First-principles data

a (100)-oriented Nb2Fe surface [I4/mcm, #140] (12.0 Å thick layer) was studied in TASK, where its density of states within about 0.2 eV of the Fermi level equals 0.947 states/eV per atom.